Computed values

tantalum diboride (space group P6/mmm), V_B–H complex by RPBE on rescaled r2SCAN geometries (remark: not checked against measurements; the real crystal is probably full of vacancies, unlike this ideal one) → log10 of the vacancy concentration per host atom required to trap 50% of the H at 100 °C -21.1, log10 of the vacancy concentration per host atom required to trap 50% of the H at 400 °C -11.8, log10 of the vacancy concentration per host atom required to trap 50% of the H at 800 °C -7.5
hafnium carbide (space group Fm-3m), V_Hf–H complex by r²SCAN (remark: not checked against measurements; the lone vacancy reconstructs, with host C displaced off the lattice sites) → log10 of the vacancy concentration per host atom required to trap 50% of the H at 100 °C -29.4, log10 of the vacancy concentration per host atom required to trap 50% of the H at 400 °C -16.2, log10 of the vacancy concentration per host atom required to trap 50% of the H at 800 °C -10.2
zirconium disilicide (space group Cmcm), V_Zr–H complex by PBEsol on rescaled r2SCAN geometries (remark: not checked against measurements; it has a very soft mode at the vacancy, so its vibrations are rough) → log10 of the vacancy concentration per host atom required to trap 50% of the H at 100 °C -6.6, log10 of the vacancy concentration per host atom required to trap 50% of the H at 400 °C -3.9, log10 of the vacancy concentration per host atom required to trap 50% of the H at 800 °C -2.6
hafnium nitride (space group Fm-3m), V_Hf–H complex by r2SCAN+rVV10 on rescaled r2SCAN geometries (remark: not checked against measurements) → log10 of the vacancy concentration per host atom required to trap 50% of the H at 100 °C -4.3, log10 of the vacancy concentration per host atom required to trap 50% of the H at 400 °C -2.9, log10 of the vacancy concentration per host atom required to trap 50% of the H at 800 °C -2.2
RuTi (space group Pm-3m), V_Ru–H complex by PBEsol on rescaled r2SCAN geometries (remark: not checked against measurements) → log10 of the vacancy concentration per host atom required to trap 50% of the H at 100 °C -12.8, log10 of the vacancy concentration per host atom required to trap 50% of the H at 400 °C -7.1, log10 of the vacancy concentration per host atom required to trap 50% of the H at 800 °C -4.5
vanadium carbide (space group Fm-3m), H bound to the V vacancy by r2SCAN+rVV10 on rescaled r2SCAN geometries (remark: not checked against measurements; run without spin, though r2SCAN would give the crystal moments; the lone vacancy reconstructs, with host C displaced off the lattice sites) → log10 of the vacancy concentration per host atom required to trap 50% of the H at 100 °C -30.0, log10 of the vacancy concentration per host atom required to trap 50% of the H at 400 °C -16.5, log10 of the vacancy concentration per host atom required to trap 50% of the H at 800 °C -10.3
aluminum (space group Fm-3m), H at a vacancy trap site by RPBE on rescaled r2SCAN geometries (remark: not checked against measurements) → log10 of the vacancy concentration per host atom required to trap 50% of the H at 100 °C -6.1, log10 of the vacancy concentration per host atom required to trap 50% of the H at 400 °C -3.6, log10 of the vacancy concentration per host atom required to trap 50% of the H at 800 °C -2.4
palladium (space group Fm-3m), H at a vacancy trap site by RPBE on rescaled r2SCAN geometries (remark: not checked against measurements; run without spin, though r2SCAN would give the crystal moments) → log10 of the vacancy concentration per host atom required to trap 50% of the H at 100 °C -1.4, log10 of the vacancy concentration per host atom required to trap 50% of the H at 400 °C -0.6, log10 of the vacancy concentration per host atom required to trap 50% of the H at 800 °C -0.2